Simulation summary

Task: estimate the ωB97X-D3(BJ) result for gaseous SiHFClBr⁺ (doublet, cation of: bromochlorofluorosilane).
Answer: ∠Br–Si–H 113 degrees, ∠Cl–Si–F 114 degrees, ∠Cl–Si–H 117 degrees and ∠F–Si–H 116 degrees

Task: estimate the ωB97X-D3(BJ) result for gaseous SiHCl2Br⁺ (doublet, cation of: bromodichlorosilane).
Answer: ∠Br–Si–H 110 degrees, angle between two Si–Cl bonds 115 degrees, narrowest Cl–Si–H angle 114 degrees and largest ∠Cl–Si–H 118 degrees